MACE-MPA-0 (machine-learned potential) run on orthorhombic HfZr7 [Immm] finished: Hill-averaged shear modulus G_H = 38.26 GPa, Hill Young's modulus E_H = 102.1 GPa, ν_H = 0.334, isotropic aggregate V_P = 4.570 km s⁻¹, polycrystalline shear wave velocity = 2.280 km s⁻¹, Debye characteristic temperature from elastic data = 267.6 K
MACE-MPA-0 (machine-learned potential) run on hexagonal RbSrSb [P63/mmc], on the lattice of KSrSb finished: Hill-averaged shear modulus G_H = 17.58 GPa, Hill Young's modulus E_H = 44.10 GPa, elastic stiffness c11 = 52.79 GPa, elastic stiffness c12 = 21.77 GPa, elastic stiffness c13 = 18.86 GPa, elastic stiffness c33 = 45.64 GPa
PET-OMat-S (machine-learned potential) run on cubic Ru2NiAl [Fm-3m] finished: Hill-averaged shear modulus G_H = 82.71 GPa, Hill Young's modulus E_H = 219.2 GPa, elastic stiffness c11 = 246.5 GPa, elastic stiffness c12 = 189.9 GPa, elastic stiffness c44 = 163.2 GPa, ν_H = 0.325
vdW-DF3-opt1 run on pyrite-type silica [Pa-3] finished: Hill-averaged shear modulus G_H = 226.1 GPa, Hill Young's modulus E_H = 550.5 GPa, elastic stiffness c11 = 649.0 GPa, elastic stiffness c12 = 162.7 GPa, elastic stiffness c44 = 215.4 GPa; vs experiment: SiO2 (amorphous): shear modulus = 30 GPa (quartz fiber); SiO2 (amorphous, fused silica): Young's modulus = 72.4 GPa (298 K)